Simulation summary

When Sc2In2P3F3 (space group C2) (+1.5% uniaxial strain along [010]) is calculated with DFT-PBEsol, the mean atomic volume is 20.0 Å^3/atom.